Simulation summary

* Cu2InAlO4 (10-10) surface (P-3m1), film thickness 5.3 Å: r²SCAN+D3(BJ)-ATM theoretical band gap E_g 0.88 eV
* Al2InGaTeSe3 (Cm), two-dimensional crystal, 4 ML: DFT-LDA (remark: doubtful) electron affinity 4.87 eV